| Formula | Space group | System | Functional | Result |
|---|---|---|---|---|
| Sb2Se3 | P21/m | (010) surface, 4.0 Å film | HSE06 hybrid DFT | mean NN distance 2.570 Å; distance between the top and bottom atomic planes of the slab 1.965 Å; minimum nearest-neighbour distance 2.549 Å |
| Mo$_{2}$V | - | (010) slab, ~11 Å slab cut parallel to {110} of the cubic parent structure, with Nb occupying the outermost V sites | DFT (PBEsol) | mean NN distance 2.604 Å; thickness excluding van der Waals radii 8.874 Å; distance from a substituent to the closest unsubstituted atom of the slab 2.641 Å |